Ga₂O₃ (amorphous), O atom (neighbours Ga at 1.81 Å (which has 4 O), Ga at 1.84 Å (4 O), Ga at 2.16 Å (5 O)), pristine, quenched model 7, 1 eV broadening, energies calibrated against the measured ZnO peak / LAK with a full core hole on r²SCAN geometries (remark: such values missed their lab check; a learned potential made the glass) / rising-edge energy at 0.25 Mb in the O K-edge absorption spectrum: 532.17 eV / spectral centroid Ec of the oxygen K-edge absorption in the range 528 to 548 eV: 538.97 eV / energy of the 1st of 3 peaks in the oxygen K-edge X-ray absorption spectrum: 533.7 eV / energy of the 2nd of 3 maxima in the oxygen K-edge X-ray absorption spectrum: 539.9 eV / photon energy at the 3rd of 3 O K-edge absorption maxima: 545.5 eV
amorphous InGaZnO_x (In/Ga/Zn molar ratio 10/1/1), O atom (neighbours In at 2.07 Å (which has 5 O), In at 2.18 Å (6 O), In at 2.18 Å (6 O); 1.93 Å from the defect) at an O vacancy (charge +2; the missing O was bonded to 4 In; nearest metals In at 2.1 Å, In at 2.2 Å, In at 2.5 Å, In at 2.7 Å and In at 3.0 Å), 1 eV broadening applied, energy calibrant: measured ZnO peak / r²SCAN with half a core hole (remark: such values missed their lab check; a learned potential made the glass; includes a lasting rearrangement of the glass) / rising-edge energy at 0.25 Mb in the O K-edge absorption spectrum: 530.90 eV / spectral centroid Ec of the oxygen K-edge absorption in the range 528 to 548 eV: 538.41 eV / energy of the 1st of 4 peaks in the oxygen K-edge X-ray absorption spectrum: 533.0 eV / energy of the 2nd of 4 maxima in the oxygen K-edge X-ray absorption spectrum: 536.4 eV / photon energy at the 3rd of 4 O K-edge absorption maxima: 539.8 eV / O K-edge XAS peak position (4th of 4 peaks): 544.3 eV
amorphous Ga-Zn oxide (Ga:Zn = 1:5), O atom (neighbours Zn at 1.91 Å (which has 4 O), Zn at 1.99 Å (4 O), Zn at 2.02 Å (4 O), Zn at 2.49 Å (5 O)), defect-free, quenched sample 7, 1 eV broadening, energy scale calibrated to ZnO's measured peak / LAK with a full core hole on r²SCAN geometries (remark: such values missed their lab check; a learned potential made the glass) / rising-edge energy at 0.25 Mb in the O K-edge absorption spectrum: 531.35 eV / spectral centroid Ec of the oxygen K-edge absorption in the range 528 to 548 eV: 538.24 eV / energy of the 1st of 2 peaks in the oxygen K-edge X-ray absorption spectrum: 533.5 eV / energy of the 2nd of 2 maxima in the oxygen K-edge X-ray absorption spectrum: 537.6 eV
a-Ga-Zn-O (cation ratio Ga:Zn = 5:1), O atom (neighbours Ga at 1.80 Å (which has 4 O), Ga at 1.85 Å (5 O), Ga at 1.88 Å (5 O)), pristine, quenched model 4, 1 eV broadening, energies calibrated against the measured ZnO peak / r²SCAN with half a core hole (remark: such values missed their lab check; a learned potential made the glass) / rising-edge energy at 0.25 Mb in the O K-edge absorption spectrum: 532.96 eV / spectral centroid Ec of the oxygen K-edge absorption in the range 528 to 548 eV: 540.03 eV / energy of the 1st of 4 peaks in the oxygen K-edge X-ray absorption spectrum: 534.8 eV / energy of the 2nd of 4 maxima in the oxygen K-edge X-ray absorption spectrum: 538.3 eV / photon energy at the 3rd of 4 O K-edge absorption maxima: 540.6 eV / O K-edge XAS peak position (4th of 4 peaks): 545.5 eV